DFT results

| formula | space group | system | method | theoretical band gap E_g [eV] |
|---|---|---|---|---|
| CuZn2GaS4 | I-42m | +0.75% uniaxial strain along [001] | r2SCANh | 2.5 |
| Mo3WS8 | Pmm2 | at 3 GPa | vdW-DF-C09 | 0.5 |
| Cr2CuO3 | C2/m | - | r2SCAN | 0.5 |
| Sn2NbS3Se3 | P3m1 | -1.5% biaxial strain in the (0001) plane | r2SCAN+rVV10 | 0.0 |